Task: estimate the HSE06 ΔSCF on r²SCAN+rVV10 geometries result for a C atom (in C9H23HfN2O; bonded to 3 H and C; one of 4 alike) of the adsorbed product of the step O-Hf(NEtMe)3* + iPrOH → O-Hf(NEtMe)2(OiPr)* + HNEtMe (earlier: Hf(NEtMe)4 binds at O-H and loses NEtMe as HNEtMe) on α-cristobalite SiO2(101) with 4.9 Q³ silanols/nm² (θ = 0.61 nm⁻²) (remark: its lab check passed, but had no case like this; the product may have lower forms).
Answer: core-level C 1s binding energy (from the vacuum level of the adsorbate-free surface, calibrated to one measured line) 289.91 eV